hydroxylated alpha-phase Al2O3 (0001) with 15.3 × 10¹⁴ bridging OH groups per cm², N atom (bonded to 2 C and Ta; accepting an H bond from O; one of 3 alike) of intact adsorbed Ta(NtBu)(NMe2)3, surface concentration Γ = 0.73 nm⁻²
functional: HSE06 ΔSCF on r²SCAN+rVV10 geometries
remark: its lab check passed, but had no case like this
N 1s core-level binding energy (CLBE, from the surface's pre-adsorption vacuum level, aligned to one measured peak): 402.35 eV

hydroxylated m-HfO2(-111) slab with 2.3 singly coordinated and 2.3 bridge-bonded OH groups per nm² of surface, N atom (in C8H19N2OW; bonded to C and W) of the adsorbed product of the step O-W(NtBu)2(NMe2)* + H2O → O-W(NtBu)2(OH)* + HNMe2 (earlier: W(NtBu)2(NMe2)2 binds at O-H and loses NMe2 as HNMe2), surface concentration Γ = 0.76 nm⁻²
functional: HSE06 ΔSCF on r²SCAN+rVV10 geometries
remark: its lab check passed, but had no case like this; the product may have lower forms
N 1s core-level binding energy (CLBE, from the surface's pre-adsorption vacuum level, aligned to one measured peak): 402.76 eV